Compound; Space group; Method; High-frequency relative permittivity; ε0 − ε∞; Refractive index n; Birefringence Δn; Below-bandgap Fresnel reflectance; High-frequency polarizability α∞ [Å³ per formula unit]
MnCuSbO6; P4_2nm; r²SCAN+U and HSE06; 7.49; 8.82; 2.74; 0.196; 0.216; 15.0
RuPrBa2O6; C2/m; r²SCAN and HSE06; 5.03; 22.5; 2.24; 0.010; 0.147; 21.3